{"compound": "HN(CH3)2* dissociation to N(CH3)2* + H* on Si-terminated RhSi(011), a MnP-type structure indexed with b < a < c", "method": "RPBE//rev-vdW-DF2", "remark": "not checked against measurements", "reaction energy with each species adsorbed separately [eV]": 0.12}
{"compound": "amorphous SiO2 surface with an OH density of 4.1 nm⁻²", "system": "reaction O-[C4H12NSi]* + Hf(NEtMe)4 → O-Hf(NEtMe)3* + [C4H12NSi]NEtMe (Hf(NEtMe)4 = tetrakis(ethylmethylamido)hafnium) at a full inhibitor layer of bis(dimethylamino)dimethylsilane (bound by SiMe2(NMe2)2 + H* → SiC4H12N* + C2H7N; 2.1 per nm²), less one molecule per cell,, surface cell area 1.45 nm², p = 10 Pa", "method": "transition-state theory on ωB97M-V//r²SCAN+rVV10", "remark": "not checked against measurements; one patch of a glass that a learned potential made; the reference layer relaxed to a lower form; the slab has a lower form; with estimated vibrations", "decadic logarithm of the rate coefficient in s⁻¹ for reaction out of the adsorbed state at 250 °C": -3.5}
{"compound": "polar orthorhombic (Pca21) ZrO2 with La on 3.12% of the cation sites and F on 1.56% of the anion sites", "system": "stress-free, one quasi-random Zr31LaO63F cell, single domain, axis 1 the long one and 3 along the polarization as counted from fluorite", "method": "r²SCAN+rVV10", "remark": "not checked against measurements", "33 component of the piezoelectric strain tensor d [pm/V]": -3.0, "31 component of the piezoelectric strain tensor d [pm/V]": -2.8, "32 component of the piezoelectric strain tensor d [pm/V]": -2.9, "15 component of the piezoelectric strain tensor d [pm/V]": -3.2, "24 component of the piezoelectric strain tensor d [pm/V]": 8.7, "d33,f with in-plane substrate clamping, along c [pm/V]": -4.81}
{"compound": "m-HfO2", "system": "C–Si defect pair (C_O–Si_Hf), charge +1, spin 1/2, on the O site with 4 Hf at a mean 2.20 Å, about C1 symmetry, nucleus: O with 3 Hf at 2.01 to 2.13 Å, 3.13 Å from the atom with the most spin", "method": "hybrid DFT (HSE06)", "remark": "this charge is never the stable one", "¹⁷O HFC principal value Aii (lowest in magnitude) [MHz]": -1.59, "¹⁷O HFC principal value Aii (second largest in magnitude) [MHz]": -1.68, "largest-magnitude principal value of the ¹⁷O hyperfine tensor [MHz]": -7.37, "core-polarization contribution to the ¹⁷O isotropic hyperfine coupling constant [MHz]": 1.35}
{"compound": "amorphous In-Ga-Zn oxide (In:Ga:Zn = 1:1:2)", "system": "O atom (of a hydroxyl; neighbours Ga at 1.97 Å (which has 5 O), Zn at 2.10 Å (4 O), Zn at 2.21 Å (4 O); H at 0.971 Å; 0.97 Å from the defect) at interstitial H (charge +1; as a hydroxyl; nearest metals Ga at 2.3 Å, Zn at 2.4 Å, Zn at 2.5 Å, Zn at 2.6 Å and In at 3.1 Å), 1 eV broadening, energy scale calibrated to ZnO's measured peak", "method": "r²SCAN with a full core hole", "remark": "such values missed their lab check; a learned potential made the glass", "leading-edge position of the O K-edge XAS at σ_abs = 0.25 Mb [eV]": 533.56, "normalized first moment of the O K-edge XAS spectrum over 528–548 eV [eV]": 539.19, "O K-edge XAS peak position (1st of 3 peaks) [eV]": 535.4, "O K-edge absorption peak energy (2nd of 3 peaks) [eV]": 539.0, "oxygen K-edge NEXAFS peak position (3rd peak out of 3) [eV]": 542.3}
{"compound": "ZnCl adsorbed on Rh(111) with an Zn precoverage of 11.9 nm⁻²", "system": "lateral cell area: 1.01 nm²", "method": "RPBE//rev-vdW-DF2", "remark": "the same calculation in rev-vdW-DF2 missed its lab check on clean surfaces; the surface itself rearranges", "formation energy w.r.t. Zn(s) + HCl(g) + H2(g) [eV]": -1.95, "adsorption energy difference from the bare surface (positive if weaker) [eV]": -0.42}
{"compound": "W(NtBu)2(NMe2)2 adsorbed on bare cubic TaN(100), distorted", "system": "coverage 0.65 per nm², intact", "method": "r²SCAN+rVV10", "remark": "this method missed its lab check; the thin slab distorts; the surface is metastable, as it has a lower form; at best metastable, as a reacted form is lower in r2SCAN+rVV10; a bond of the surface opens", "binding energy to the surface (negative if bound) [eV]": -4.83}
{"compound": "carbon incorporated at one Al lattice site 5.4 Å beneath the Al3Ti(110) surface (Al-terminated)", "system": "optimized geometry has C off its nominal site", "method": "rev-vdW-DF2", "C z-coordinate relative to the top atoms of the clean slab (positive towards vacuum) [Å]": -5.32, "shift of C from its lattice site [Å]": 2.34, "shortest C–Al distance [Å]": 1.97, "shortest C–Ti distance [Å]": 2.00, "Bader charge of the carbon atom [e]": -2.51, "largest atomic displacement in the host lattice [Å]": 0.19}
{"compound": "the gas-phase reaction GeH3(iPr) → GeH2 + C3H8", "method": "r²SCAN-D4//PBE0-D3(BJ)", "remark": "the same calculation in ωB97M-V missed its lab check", "single-step barrier height in enthalpy at 298 K [kJ mol⁻¹]": 225.9}
{"compound": "dissociation of adsorbed CHOH into adsorbed CH and OH on Si-terminated hexagonal MoSi2(10-11)", "method": "r²SCAN+rVV10//rev-vdW-DF2", "remark": "not checked against measurements", "reaction energy with each species adsorbed separately [eV]": -1.74}
{"compound": "bare (100) face of TiN", "system": "C atom (bonded to 3 H and O; one of 4 alike) of intact adsorbed Hf(OMe)4, at a coverage of 0.86/nm²", "method": "PBEsol ΔSCF on r²SCAN+rVV10 geometries", "remark": "not checked against measurements", "core-level C 1s binding-energy shift (relative to C bonded to 3 H and O in gaseous Hf(OMe)4, after adding the adsorbate-free surface's work function) [eV]": -1.92}
{"compound": "tetragonal HfCo2Si2", "space_group": "I4/mmm", "method": "TASK", "remark": "not checked against measurements", "ρ₀λ product along a (constant mean free path approximation) [×10⁻¹⁶ Ω m²]": 17.1, "ρ₀λ product along c (constant mean free path approximation) [×10⁻¹⁶ Ω m²]": 8.50, "direction-averaged ρ₀λ product (constant mean free path approximation) [×10⁻¹⁶ Ω m²]": 12.8}